First-principles data

| formula | space group | case | theory | ionization potential [eV] |
|---|---|---|---|---|
| SnCu2S2Se(110) | Cmc21 | d_slab = 5.8 Å | GGA-PBEsol | 5.07 |